{"compound": "YZnPO", "space_group": "No. 166", "method": "r²SCAN", "volumetric mass density [g/cm³]": 5.09, "E_hull (compound itself excluded from the hull) [meV atom⁻¹]": -39, "energy of cohesion [eV/atom]": 5.04}
{"compound": "rock-salt ScSe", "space_group": "Fm-3m", "method": "r²SCAN", "volumetric mass density [g/cm³]": 5.06, "energy of cohesion [eV/atom]": 5.08, "total DOS at the Fermi energy [per eV per atom]": 0.599}
{"compound": "Ac3CoO6", "space_group": "No. 14", "method": "r²SCAN+U", "volumetric mass density [g/cm³]": 8.71, "E_hull (compound itself excluded from the hull) [meV atom⁻¹]": 192}
{"compound": "ThIr3Si2", "space_group": "No. 191", "method": "r²SCAN+rVV10", "volumetric mass density [g/cm³]": 14.51, "E_hull (compound itself excluded from the hull) [meV atom⁻¹]": 53, "energy of cohesion [eV/atom]": 7.45, "total DOS at the Fermi energy [per eV per atom]": 0.31}
{"compound": "AgCu3Al4Te8", "space_group": "P1", "method": "r²SCAN+rVV10", "volumetric mass density [g/cm³]": 5.33, "E_hull (compound itself excluded from the hull) [meV atom⁻¹]": 4, "energy of cohesion [eV/atom]": 3.55}
{"compound": "Sc3Bi2S", "space_group": "Immm", "method": "GGA-PBEsol", "volumetric mass density [g/cm³]": 7.03, "E_hull (compound itself excluded from the hull) [meV atom⁻¹]": 93, "total DOS at the Fermi energy [per eV per atom]": 0.44}
{"compound": "NaFe3O5", "space_group": "No. 58", "method": "r²SCAN+U", "volumetric mass density [g/cm³]": 4.61, "E_hull (compound itself excluded from the hull) [meV atom⁻¹]": 17}
{"compound": "Hg3TeSe2", "space_group": "No. 44", "method": "r²SCAN", "volumetric mass density [g/cm³]": 7.82, "E_hull (compound itself excluded from the hull) [meV atom⁻¹]": 10, "energy of cohesion [eV/atom]": 1.68, "total DOS at the Fermi energy [per eV per atom]": 0.01}
{"compound": "PbHf2O5", "space_group": "No. 59", "method": "r²SCAN", "volumetric mass density [g/cm³]": 10.59, "energy of cohesion [eV/atom]": 6.75}
{"compound": "Magnéli phase Ti6O11", "space_group": "P-1", "method": "r²SCAN", "volumetric mass density [g/cm³]": 4.30, "E_hull (compound itself excluded from the hull) [meV atom⁻¹]": 0, "energy of cohesion [eV/atom]": 6.78, "total DOS at the Fermi energy [per eV per atom]": 0.23, "experimental value": "cohesive energy 6.5652 eV per atom (0 K)"}
{"compound": "AlAsO4", "space_group": "I-4", "method": "r²SCAN+rVV10", "volumetric mass density [g/cm³]": 2.92, "E_hull (compound itself excluded from the hull) [meV atom⁻¹]": 63, "energy of cohesion [eV/atom]": 5.21, "experimental value": "AlAsO4 (trigonal, P3121): density 3.25 g/cm³ (298 K)"}
{"compound": "CuInSnSe4", "space_group": "No. 82", "method": "r²SCAN+rVV10", "volumetric mass density [g/cm³]": 5.52, "E_hull (compound itself excluded from the hull) [meV atom⁻¹]": 14, "energy of cohesion [eV/atom]": 3.49, "experimental value": "CuInSnSe4 (tetragonal): density 5.7 g/cm³ (experimental)"}
{"compound": "Ba8Zn7Pt(CO3)8F16", "space_group": "No. 6", "method": "r²SCAN", "volumetric mass density [g/cm³]": 5.19, "E_hull (compound itself excluded from the hull) [meV atom⁻¹]": 34, "energy of cohesion [eV/atom]": 5.23}
{"compound": "thenardite-type Cd2SiO4", "method": "r²SCAN", "volumetric mass density [g/cm³]": 6.01, "E_hull (compound itself excluded from the hull) [meV atom⁻¹]": -13, "energy of cohesion [eV/atom]": 4.65}
{"compound": "Y3Si6N11", "space_group": "No. 100", "method": "r²SCAN+rVV10", "volumetric mass density [g/cm³]": 4.15, "E_hull (compound itself excluded from the hull) [meV atom⁻¹]": -41, "energy of cohesion [eV/atom]": 6.33}
{"compound": "V4BC2", "space_group": "No. 63", "method": "r²SCAN", "volumetric mass density [g/cm³]": 5.76, "E_hull (compound itself excluded from the hull) [meV atom⁻¹]": 52, "energy of cohesion [eV/atom]": 6.38, "total DOS at the Fermi energy [per eV per atom]": 0.45}
{"compound": "Nb2Ni5", "space_group": "No. 72", "method": "r²SCAN", "volumetric mass density [g/cm³]": 9.08, "E_hull (compound itself excluded from the hull) [meV atom⁻¹]": 71, "energy of cohesion [eV/atom]": 5.36, "total DOS at the Fermi energy [per eV per atom]": 0.92}
{"compound": "Ba24Ge7O36(NO4)", "space_group": "No. 119", "method": "r²SCAN", "volumetric mass density [g/cm³]": 5.99, "E_hull (compound itself excluded from the hull) [meV atom⁻¹]": 50, "energy of cohesion [eV/atom]": 5.31}
{"compound": "ordered Ga0.2Al0.8Sb", "space_group": "No. 160", "method": "r²SCAN+rVV10", "volumetric mass density [g/cm³]": 4.50, "E_hull (compound itself excluded from the hull) [meV atom⁻¹]": 1, "energy of cohesion [eV/atom]": 3.43}
{"compound": "Fe6CoGe", "space_group": "P4/mmm", "method": "r²SCAN", "volumetric mass density [g/cm³]": 8.16, "E_hull (compound itself excluded from the hull) [meV atom⁻¹]": 31, "energy of cohesion [eV/atom]": 4.65, "total DOS at the Fermi energy [per eV per atom]": 0.56}
{"compound": "Rh16TaW7O48", "space_group": "No. 69", "method": "r²SCAN", "volumetric mass density [g/cm³]": 8.29, "E_hull (compound itself excluded from the hull) [meV atom⁻¹]": 2, "energy of cohesion [eV/atom]": 5.53, "total DOS at the Fermi energy [per eV per atom]": 0.23}
{"compound": "TaWS4", "space_group": "No. 6", "method": "r²SCAN+rVV10", "volumetric mass density [g/cm³]": 7.31, "E_hull (compound itself excluded from the hull) [meV atom⁻¹]": 11, "energy of cohesion [eV/atom]": 5.89, "total DOS at the Fermi energy [per eV per atom]": 0.33}
{"compound": "Gd5Ru2O12", "space_group": "No. 12", "method": "r²SCAN", "volumetric mass density [g/cm³]": 7.59, "E_hull (compound itself excluded from the hull) [meV atom⁻¹]": -30, "energy of cohesion [eV/atom]": 6.43}
{"compound": "LiSrN", "space_group": "Pnma", "method": "r²SCAN+rVV10", "volumetric mass density [g/cm³]": 3.67, "energy of cohesion [eV/atom]": 3.43}
{"compound": "Cs2AgBiBr6", "space_group": "No. 225", "method": "optB86b-vdW", "volumetric mass density [g/cm³]": 4.93, "E_hull (compound itself excluded from the hull) [meV atom⁻¹]": -2}
{"compound": "Hg6Tl2Te", "space_group": "No. 15", "method": "r²SCAN", "volumetric mass density [g/cm³]": 10.47, "energy of cohesion [eV/atom]": 1.11}
{"compound": "Tm2Pt", "space_group": "No. 62", "method": "r²SCAN", "volumetric mass density [g/cm³]": 12.49, "E_hull (compound itself excluded from the hull) [meV atom⁻¹]": -31, "total DOS at the Fermi energy [per eV per atom]": 0.81}
{"compound": "ZnGaPS", "space_group": "No. 25", "method": "r²SCAN+rVV10", "volumetric mass density [g/cm³]": 4.14, "energy of cohesion [eV/atom]": 3.49}
{"compound": "SmMoO4Cl", "space_group": "C2/m", "method": "r²SCAN+rVV10", "volumetric mass density [g/cm³]": 4.57, "E_hull (compound itself excluded from the hull) [meV atom⁻¹]": -7}
{"compound": "Zr35Ti36TaAl36", "space_group": "R-3m", "system": "no spin", "method": "r²SCAN", "volumetric mass density [g/cm³]": 5.05, "energy of cohesion [eV/atom]": 5.04, "total DOS at the Fermi energy [per eV per atom]": 0.898}
{"compound": "TmPO4", "space_group": "No. 141", "method": "r²SCAN", "volumetric mass density [g/cm³]": 6.37, "E_hull (compound itself excluded from the hull) [meV atom⁻¹]": -191}
{"compound": "MnMo7S16", "space_group": "Amm2", "method": "r²SCAN+rVV10", "volumetric mass density [g/cm³]": 4.78, "E_hull (compound itself excluded from the hull) [meV atom⁻¹]": 66, "energy of cohesion [eV/atom]": 4.85}